Calculated properties

Within PBEsol (partly with r2SCAN force constants) + T-matrix and Boltzmann transport, a K-on-Si substitution in 4H-SiC (4H, site Si_k, q = +1, 2S = 2, n_def = 1 × 10²⁰ cm⁻³, no phonon-carrier scattering) (remark: the same calculation in r2SCAN missed its lab check on dopants that give free carriers; leaves out scattering by the defect's spin or reorientation; from a small supercell, whose images affect the defect strongly) is found to have a mean inverse phonon lifetime at 2 THz from the defect mass difference alone of 0.013 ns⁻¹, a mean inverse phonon lifetime at 3 THz from the defect mass difference alone of 0.073 ns⁻¹, a mean inverse phonon lifetime at 4 THz from the defect mass difference alone of 0.26 ns⁻¹, a mean inverse phonon lifetime at 6 THz from the defect mass difference alone of 2.2 ns⁻¹, a mean inverse phonon lifetime at 8 THz from the defect mass difference alone of 17 ns⁻¹ and a mean inverse phonon lifetime at 12 THz from the defect mass difference alone of 16 ns⁻¹. Ta on Ga's site in ZnInGaO4 (R3m) (ordered model, charge +2, no free-carrier scattering, 1e20 defects/cm³) was studied in HSE06 (partly with r2SCAN force constants) + T-matrix and Boltzmann transport (remark: the same calculation in r2SCAN missed its lab check on dopants that give free carriers; the real, disordered material conducts heat much less well), where its mean inverse phonon lifetime at 1.5 THz from the defect mass difference alone equals 1.8 ns⁻¹. Within r2SCAN + T-matrix and Boltzmann transport, a Ce-on-Ga substitution in β-Ga2O3 (octahedral Ga site, +1 charge state, free-carrier scattering neglected, defect concentration 1×10²⁰ cm⁻³) (remark: this method missed its lab check on dopants that give free carriers) is found to have a mean inverse phonon lifetime at 1.5 THz from the defect mass difference alone of 0.56 ns⁻¹, a mean inverse phonon lifetime at 2 THz from the defect mass difference alone of 2.6 ns⁻¹, a mean inverse phonon lifetime at 3 THz from the defect mass difference alone of 29 ns⁻¹, a mean inverse phonon lifetime at 4 THz from the defect mass difference alone of 40 ns⁻¹ and a mean inverse phonon lifetime at 6 THz from the defect mass difference alone of 20 ns⁻¹.